First-principles data

SevenNet-0 (machine-learned potential) run on Hf3Zr3CN5 (Pmm2), neutral O interstitial, 24-atom cell, from the pure elements finished: formation energy E_f = -0.5 eV
vdW-DF2 run on ordered W0.625Mo0.375(10-10) (R32), thickness t = 10.2 Å finished: electronic density of states near the Fermi level (within about 0.2 eV) = 0.909 states/eV per atom